Simulation summary

* Zr₂GeSiTe₂ [P4̄m2]: r2SCAN+rVV10 nearest-neighbour Ge–Si distance 2.63 Å, nearest-neighbour Zr–Ge distance 2.84 Å, nearest-neighbour Zr–Te distance 2.94 Å
* Mn₂Pd₄GaSb [R3̄m]: r2SCAN reflectance (λ = 450 nm) 39 %, reflectance (λ = 550 nm) 41 %, reflectance (λ = 633 nm) 49 %, reflectance (λ = 650 nm) 52 %
* Sr₂NiAgSn₄ [Amm2]: r2SCAN free-carrier plasma frequency 4.18 eV, r.m.s. Fermi speed 6.62 ×10⁵ m/s, figure of merit ρ0λ 19.3 ×10⁻¹⁶ Ω m², minimum plasma frequency 3.16 eV, largest principal plasma frequency 4.71 eV, ρ × λ (best axis) 15.2 ×10⁻¹⁶ Ω m²
* TbNi2B2 [C2/c]: r2SCAN nickel electric field gradient (Vzz) -2.52 ×10²¹ V/m², EFG asymmetry (Ni) 0.74, absolute value of eQV_zz/h at the nickel nucleus 9.88 MHz, maximum nickel nuclear quadrupole resonance (NQR) frequency 5.37 MHz, boron electric field gradient (Vzz) 0.83 ×10²¹ V/m², EFG asymmetry (B) 0.58
* K₂PuSi₂O₆ [R3̄m]: r2SCAN nearest-neighbour Si–O distance 1.63 Å, nearest-neighbour Pu–O distance 2.23 Å, nearest-neighbour K–O distance 2.99 Å
* SrRhCuAs₂ [I4̄m2]: r2SCAN absorption cross section per unit volume of a small sphere in water from 400 to 700 nm 26 μm²/μm³, absorption cross section per unit volume of a small sphere in water from 700 to 1350 nm 7.8 μm²/μm³
* Y₂Pt₂Al [C2/c]: r2SCAN L* 78, a* value 1, CIELAB yellow-blue coordinate b* 10, chroma in the CIE L*a*b* colour space 10
* Fe5Ni3 [Fmmm]: r2SCAN free-carrier plasma frequency 6.07 eV, r.m.s. Fermi speed 5.09 ×10⁵ m/s, figure of merit ρ0λ 9.48 ×10⁻¹⁶ Ω m², minimum plasma frequency 6.02 eV, largest principal plasma frequency 6.17 eV, ρ × λ (best axis) 9.21 ×10⁻¹⁶ Ω m²